DFT results

r2SCAN+rVV10 run on Ba3ScBi3 (space group P21/c, No. 14) finished: bulk modulus = 29 GPa
DFT (r2SCAN) run on Ca3Zn7Ga4 (space group C2/m, No. 12) finished: bulk modulus = 64 GPa
r2SCAN+U run on melilite-type Eu2MnSi2O7 finished: bulk modulus = 91 GPa
DFT (r2SCAN) run on Mg2TiAu3 (space group P4/mmm, No. 123) finished: bulk modulus = 107 GPa
r2SCAN+U run on cubic perovskite AgNiF3 (space group Pm-3m, No. 221) finished: bulk modulus = 103 GPa
DFT (r2SCAN) run on Fe2NbSi (space group Fm-3m, No. 225) finished: bulk modulus = 197 GPa
r2SCAN+U run on Ce2SeF4 (space group R-3m, No. 166) finished: bulk modulus = 101 GPa
r2SCAN+rVV10 run on CsAuO (space group I4/mmm, No. 139) finished: bulk modulus = 30 GPa
DFT (r2SCAN) run on Li2PtO3 (space group C2/m, No. 12) finished: bulk modulus = 117 GPa
DFT (r2SCAN) run on Ti5SiB2 (space group I4/mcm) finished: bulk modulus = 162 GPa
DFT (r2SCAN) run on Zr6CO (space group P-31c) finished: bulk modulus = 132 GPa
DFT (r2SCAN) run on Mg4Pd5Sb4 (space group R3m, No. 160) finished: bulk modulus = 96 GPa
r2SCAN+rVV10 run on cubic BaCl2 (space group Fm-3m, No. 225) finished: bulk modulus = 34 GPa [experiment: BaCl2 (Pnma): bulk modulus = 47.2 GPa]
r2SCAN+U run on CaZnNiF6 (space group P42nm, No. 102) finished: bulk modulus = 100 GPa
DFT (r2SCAN) run on La2GaSi (space group P21/m) finished: bulk modulus = 60 GPa
DFT (r2SCAN) run on Zr6PdPt (space group I4/mmm, No. 139) finished: bulk modulus = 120 GPa